Computed values

cubic Hf3N4 (#220) by HSE06 => K_HSE06 225 GPa, HSE06 shear modulus G 129 GPa, elastic modulus E at the HSE06 level 325 GPa [expt.: bulk modulus = 250 GPa (cubic Th3P4 type, approximate, preliminary, pressure derivative fixed at 4)]
Ti5Fe2Ru8Sn2Si3 (#12) by HSE06 => K_HSE06 253 GPa, HSE06 shear modulus G 157 GPa, elastic modulus E at the HSE06 level 390 GPa